Simulation summary

| compound | space group | case | method | remark | result |
|---|---|---|---|---|---|
| GaN (wurtzite), Lu content 16.7% of cation sites | - | (0001) film at +1% biaxial strain, one quasi-random Ga40Lu8N48 cell, lowest unconstrained path found for polarization reversal in 48 formula units | HSE06 on r2SCAN+rVV10 geometries | - | calculated E_g (at the transition state) 2.92 eV |
| Zn-Nb co-doped wurtzite GaN with 16.7% Zn and 8.33% Nb on the cation sites | - | stress-free, one quasi-random Ga36Zn8Nb4N48 cell | DFT (r2SCAN) | not checked against measurements | lattice constant a 3.222 Å; unit-cell parameter c 5.215 Å |
| inward diffusion of B at the Ru(0001) surface | - | 1.7 B atoms/nm², from its most stable site on the surface to that up to 2.15 Å deep | r2SCAN+rVV10 on rescaled rev-vdW-DF2 geometries | not checked against measurements | overall ΔE‡ (no ZPE correction) 1.92 eV |
| gas-phase electron-impact dissociative ionization e + AuCl(PH3) → AuCl⁺ + PH3 + 2e | - | - | B2GP-PLYP-D3(BJ)//ωB97X-D3(BJ) | not checked against measurements | minimum energy thermochemically required for the reaction at 0 K 12.91 eV |
| POF3(ads) → PF3(ads) + O(ads) on the Rh(111) surface | - | - | r2SCAN+rVV10//rev-vdW-DF2 | not checked against measurements; the slab's lower magnetic state isn't used | reaction energy relative to isolated adsorbed species, without coadsorbate interactions -0.77 eV |
| gas-phase reaction PbCl3 → PbCl2 + Cl | - | - | PBE0-D3(BJ) | - | BDE at 298 K 116.3 kJ mol⁻¹; ΔS of reaction at T = 298 K and p = 1 bar 119 J/(mol K) |
| tetragonal (P42/nmc) ZrO2 with Ba on 3.12% of the cation sites and compensating vacancies on 1.56% of the O sites | - | clamped to the polar phase's (111) plane at -3% biaxial strain, in its own lowest orientation, one quasi-random Zr31BaO63 cell | r2SCAN+rVV10 | the tetragonal cell is distorted, and is tetragonal only on average | density 5.967 g/cc; effective frequency of the polar lattice vibrations 226 cm⁻¹ |
| ligand exchange reaction [Co(NH3)2(H2O)4]²⁺ + NH3 → [Co(NH3)3(H2O)3]²⁺ + H2O in water | - | - | ωB97M-V/C-PCM//B3LYP-D4 with no outer waters | the same calculation in ωB97M-V/SMD missed its lab check | log stability constant (log₁₀ K) at 25 °C 3.8 |
| RuAl(110) (clean surface) | - | C atom (in C10H9Ru; bonded to H, 2 C and Ru; one of 6 alike) of reacted RuCp2 (split into C10H9Ru (on Al and Ru) and H (on Ru)), coverage 1.00 per nm² | PBEsol ΔSCF on r2SCAN+rVV10 geometries | not checked against measurements; other products may be lower | C 1s core-level shift relative to C bonded to H, 2 C and Ru in gas-phase RuCp2 (adsorbate-free surface's work function added) -0.68 eV |
| cleavage of the Si–H bond in Si(SiH3)2F-H (Si cluster model) by aqueous OH⁻ | - | 3 further explicit waters, etchant at 1 mol/L, associative path | r2SCAN-D4/SMD//B3LYP-D4 | this method missed its lab check; the change with temperature is unreliable | log10 of the pseudo-first-order Eyring rate constant per bond in s⁻¹ at 80 °C and 1 mol/L etchant 6.5 |
| c-CH2CH2CH2CH2CH on NiSi(111) with mixed Ni/Si termination | - | - | rev-vdW-DF2 | - | net charge of the adsorbed species by Bader analysis -0.61 e; ΔΦ (after minus before adsorption) at one adsorbate per 1.16 nm² -0.37 eV; highest adsorbate normal-mode frequency (harmonic approximation) 2996 cm⁻¹ |
| gaseous CF3CHF | - | name: 1,2,2,2-tetrafluoroethyl radical | ωB97M-V without VV10//ωB97X-D3(BJ) | not checked against measurements | rotationally averaged electronic polarisability in the static limit 4.48 Å³ |
| clean Si(100)-p(2×2) surface with asymmetric dimers | - | N atom (bonded to 2 C and Zr, and to Si of the surface; one of 2 alike) of intact adsorbed Zr(NMe2)4, coverage 0.85 per nm² | PBEsol ΔSCF on r2SCAN+rVV10 geometries | its lab check passed, but had no case like this | N 1s XPS binding energy referred to the vacuum level of the surface before adsorption and calibrated to a single measured peak 404.29 eV |
| amorphous InGaZnO4 of low density (5.24 g/cm³) | - | O atom (bonded to 1 In, 1 Ga and 1 Zn; 3.29 Å from the defect) at an O vacancy holding two H (charge 0; as two H on metals; the missing O was bonded to 2 In and 1 Ga; nearest metals Ga at 1.8 Å, In at 2.3 Å, In at 2.4 Å, Ga at 3.2 Å and Ga at 3.4 Å) | DFT (r2SCAN) | such values missed their lab check; a learned potential made the glass | ¹⁷O C_Q 4.47 MHz; quadrupolar asymmetry parameter η_Q 0.18 |
| amorphous SiO2 with 4.1 OH per nm² | - | reaction [C2H3O2]* + AlMe2(OiPr) → Me* + [C2H3O2]AlMe(OiPr) (AlMe2(OiPr) = isopropoxodimethylaluminium) at a full inhibitor layer of acetic acid (bound by AcOH + OH* → C2H3O2* + H2O; 3.4 per nm²), 1.45 nm² cell, gas at 10 Pa | transition-state theory on optB88-vdW//r2SCAN+rVV10 | not checked against measurements; an unconfirmed saddle; one patch of a glass that a learned potential made; the slab has a lower form; with estimated vibrations | log10(r_net / s⁻¹) per site at 150 °C, competing reactions neglected -7.0; log10(r_net / s⁻¹) per site at 250 °C, competing reactions neglected -5.4; log10(r_net / s⁻¹) per site at 350 °C, competing reactions neglected -5.1 |
| H interstitial near the Al2O3–Si(001) interface | - | 0.2 Å into the Si from interface 2, the lower (001) face of Si against Al2O3, bonded to 1 O at charge +1, bonded to 1 Si at charge -1 | TASK | one site in one model; the same calculation in HSE06 missed its lab check | effective electron correlation energy, U_eff, of the defect in charge state 0 -0.27 eV |
| aqueous reaction HF + H16Si10 (SMILES [SiH2]1[SiH]2[SiH2][SiH]3[SiH2][SiH]1[SiH2][SiH]([SiH2]2)[SiH2]3) → H15FSi10 (SMILES F[SiH]1[SiH]2[SiH2][SiH]3[SiH2][SiH]([SiH2]2)[SiH2][SiH]1[SiH2]3) + H2 | - | undissociated molecules at 1 mol/L in pure water, no explicit solvent | LC-ωPBE-D3(BJ)/SMD//B3LYP-D4 | checked against only a few measurements; the continuum hydrates HF too weakly | Gibbs free energy of reaction at 25 °C -69.3 kJ mol⁻¹ |
| Ag3Ca5 | I4/mcm, No. 140 | r2SCAN structure | r2SCAN + SOC | - | ρ₀λ product along a (constant mean free path approximation) 20.3 ×10⁻¹⁶ Ω m²; resistivity–mean free path product for transport along c, constant-λ approximation 24.0 ×10⁻¹⁶ Ω m²; ρ×λ figure of merit (constant mean free path, from the isotropic average of the conductivity tensor) 21.4 ×10⁻¹⁶ Ω m² |
| gaseous In(OH)3 | - | name: trihydroxoindium | CCSD(T)//ωB97X-D3(BJ) | not checked against measurements | ionisation energy (vertical) 11.46 eV; adiabatic ionization energy (AIE) 10.33 eV; EA_v 0.48 eV; adiabatic electron affinity (EA_a) 1.29 eV; anion vertical detachment energy 2.49 eV |
| a-Si3N4 slab terminated by NH2 (4.3 nm⁻²) and NH (4.3 nm⁻²) | - | tetrakis(dimethylamido)molybdenum adsorbed on a full inhibitor layer of acetylacetone (enol) (bound by Hacac + NH2* → C5H7O2* + NH3; 3.4 per nm²), 1.16 nm² cell, gas at 10 Pa | transition-state theory on rev-vdW-DF2//r2SCAN+rVV10 | not checked against measurements; one patch of a glass that a learned potential made; the slab has a lower form; with estimated vibrations | log10 of the equilibrium site occupancy (fraction of sites) by the intact molecule at 250 °C, neglecting reactions -7.5 |
| decomposition CH3CH2CH3* → CH3CH2CH2* + H* over Al-terminated γ-TiAl(110) | - | - | harmonic transition-state theory on RPBE//rev-vdW-DF2 | the reactant is unbound in this method, so this means little | log10 of the rate constant of the forward reaction in s⁻¹ at 200 °C -4.9; log10 of the rate constant of the forward reaction in s⁻¹ at 300 °C -2.0; log10 of the rate constant of the forward reaction in s⁻¹ at 400 °C 0.1 |
| amorphous HfO2 surface at a coverage of 6.7 OH per nm² | - | surface Hf atom (bonded to 6 O, and to F of the adsorbate; 3.3 Å below the adsorbate-free surface's top heavy atom; one of 2 alike) beside reacted F2 (split into 2 × F (on Hf)), coverage 0.84 per nm² | PBEsol ΔSCF on r2SCAN+rVV10 geometries | its lab check passed, but had no case like this; one small patch, and a learned potential made the glass; its calibration, in a metal, may not carry over; other products may be lower; less sure for a transition metal in a compound | Hf 4f7/2 XPS binding energy referred to the vacuum level of the surface before adsorption and calibrated to a single measured peak 20.47 eV |
| amorphous In-Ga-Zn oxide (In:Ga:Zn = 3:1:2) | - | O atom (neighbours Ga at 1.90 Å (which has 4 O), Zn at 2.04 Å (3 O), In at 2.17 Å (6 O), In at 2.49 Å (6 O); 3.14 Å from the defect) at an O vacancy (charge +1; the missing O was bonded to 1 In, 1 Ga and 2 Zn; nearest metals Zn at 2.1 Å, Zn at 2.1 Å, In at 2.5 Å, Ga at 2.9 Å and Ga at 3.2 Å) | DFT (r2SCAN) | a learned potential made the glass; it may ionize in a larger cell; this form is never the stable one in HSE06 | s contribution to the local spin moment in the PAW sphere 0.007 electrons; p contribution to the atom's net spin in its projector augmented-wave (PAW) sphere 0.029 electrons |
| RuLaGe3 | I4mm, No. 107 | r2SCAN structure | r2SCAN + SOC + Boltzmann transport with a constant mean free path | the same calculation in r2SCAN missed its lab check | Hall carrier concentration n_H at 295 K (from the magnitude of the mean R_H) 9.17 ×10²² cm⁻³; Hall mobility at 295 K divided by the mean free path in nm 0.368 cm² V⁻¹ s⁻¹ |
| gas-phase formation of SiCl3NHNH2 and H2 from SiHCl3 and N2H4 by protonolysis | - | - | transition-state theory with Eckart tunneling on PW6B95-D3(BJ)//ωB97X-D3(BJ) | the same calculation in ωB97M-V missed its lab check on rates | log10 rate constant (cm3 molecule-1 s-1, 100 °C, high-P limit) -32.5; log10 rate constant (cm3 molecule-1 s-1, 200 °C, high-P limit) -28.9; log10 rate constant (cm3 molecule-1 s-1, 300 °C, high-P limit) -26.3; log10 rate constant (cm3 molecule-1 s-1, 400 °C, high-P limit) -24.5 |
| cuprite copper(I) oxide | - | B at the Cu position, in the growth that favours it most, with chemical potentials relative to the elements of -4.19 eV for B and 0 eV for Cu | r2SCAN with HSE06 band edges | not checked against measurements | formation energy E_f of the defect with charge +2 for a Fermi level at the top of the valence band 3.35 eV; formation energy E_f of the defect with charge +1 for a Fermi level at the top of the valence band 3.74 eV; formation energy E_f of the defect with charge 0 for a Fermi level at the top of the valence band 4.69 eV; ΔH_f (E_F = E_VBM + E_g/2) 4.69 eV |
| substitutional O2 at the S site in a freestanding GaS monolayer | - | - | dielectric-dependent range-separated hybrid r2SCAN | the defect holds the carrier little better than the perfect sheet does; an unsure charge correction; such values missed their lab check | (-1/-2) thermodynamic transition level above the valence band edge 4.49 eV; (-1/-2) thermodynamic transition level below the conduction band edge -0.20 eV; (-1/-2) charge transition level relative to the vacuum level -2.85 eV |
| non-ferroelectric orthorhombic Hf0.5Zr0.5O2 with Pbcn symmetry | - | clamped to the polar phase's (001) plane at 0% biaxial strain, in its own lowest orientation, one quasi-random Hf16Zr16O64 cell | DFT (LDA) | not checked against measurements | calculated E_g 4.60 eV |
| C dangling bond with three Si neighbors and an added H atom near the polar 4H-SiC/SiO2 interface | - | 0.9 Å into the 4H-SiC from interface 2, the C face, (000-1), of 4H-SiC against SiO2 | hybrid DFT (HSE06) | one site in one model; a lower structure may be missing; this method missed its lab check | E_b(H) at constant q = 0 (vs. free H atom, E_b > 0 means bound) 4.46 eV; E_b(H) (free-atom reference, E_F = E_V of 4H-SiC, positive if bound) 4.46 eV; energy released on binding a free H atom with the Fermi level in the middle of the 4H-SiC band gap 4.46 eV; E_b vs. free H atom (E_F = E_c of 4H-SiC, > 0 if bound) 3.16 eV |
| the gas-phase oxidative addition RhCl3 + H2 → RhH2Cl3 | - | - | PW6B95-D3(BJ) on a saddle from the learned potential OrbMol-v2 | not checked against measurements; DFT didn't confirm this saddle; a ground state's spin is unsure; a far lower saddle may exist | TS electronic energy relative to the isolated reactants (singlet surface, step 1 of 2) -3.9 kJ mol⁻¹ |
| clean InN(11-20) | - | reaction Be (adatom) + In (top layer) → Be (top layer) + In (adatom) (incorporation of an adatom), 1.40 nm² cell | r2SCAN+rVV10 | - | Bader charge of the Be atom (as an adatom) 1.02 e; Bader charge of the Be atom (in the top layer) 1.71 e |
| the reaction O2* → 2 O* on Ir(111) precovered with 2.9 PF3 per nm² | - | 1.03 nm² cell | rev-vdW-DF2 | this method missed its lab check on clean surfaces' barriers | transition-state energy relative to the adsorbed reactant 0.14 eV; reverse activation energy relative to the separately adsorbed products 2.39 eV; coverage-induced shift of the transition-state energy from its clean-surface value, both relative to the gas phase 0.05 eV |